Q: What does DFT-PBEsol give for hcp Cd [P63/mmc] (remark: doubtful)?
A: The Fermi velocity averaged over the Fermi surface is 14.46 10⁵ m/s.

Task: estimate the PET-OMat-S (machine-learned potential) result for VNa3As2Cl2 [Fmm2].
Answer: mean atomic volume 29.7 Å^3/atom

Task: estimate the DFT-PBE result for ordered Al0.5In0.5N [P3m1] (remark: doubtful).
Answer: average high-frequency dielectric constant 6.587 and orientationally averaged refractive index in the long-wavelength limit 2.567

Task: estimate the revTPSS result for ordered Cd0.75Zn0.25S0.25Se0.75 [R3m] (remark: doubtful: it includes the strain energy of another functional's geometry).
Answer: ΔH_f -0.56 eV/atom